Calculated properties

When NiCp adsorbed on Ni/Si-terminated NiSi(010) (axes b < a < c) is calculated with optB88-vdW//rev-vdW-DF2 (remark: the same calculation in rev-vdW-DF2 missed its lab check), the formation energy (against Ni(s), CH4(g) and H2(g)) is 4.13 eV.